Computed values

[DFT-PBE] ordered In0.5Ga0.25Al0.25N (P3m1), P = 12 GPa: volume change = -6.874 %
[DFT-PBEsol] Al4Ni3Pt (R3), P = 3 GPa: volume change = -1.648 %